Li4SiGeS6 (space group Cm) was studied in HSE06, where its minimum distance from S to its nearest neighbors equals 2.069 Å and its longest S–neighbour distance in the first coordination sphere equals 2.536 Å.